PET-MAD corrected by r2SCAN, by classical dynamics predicts that Tl₂Sr₃Pb₂F₁₂ (C2/m, monoclinic) (element: F, temperature: 800, vacancies: 0) (remark: the mean slope of a curved Arrhenius plot) has an activation energy of F's diffusion in the perfect crystal, in dynamics under a potential corrected by DFT of 0.60 eV.